Crystal, Symmetry, Method, ρ_calc [g/cm3], E_hull (compound itself excluded from the hull) [meV atom⁻¹], Cohesive energy (E_coh) [eV/atom], Electronic DOS g(EF) [per eV per atom]
C3 Ta4, R3m, DFT (r2SCAN), 14.67, 59, 8.47, 0.19
Zr3NbC4, Cmmm, DFT (r2SCAN), 6.86, 1, 7.67, 0.21
B1 Ca1 Pt2, P6222, DFT (r2SCAN), 11.27, -11, 5.77, 0.41
Na1 Nb2 O4, Imm2, DFT (r2SCAN), 5.01, 107, 6.15, 0.49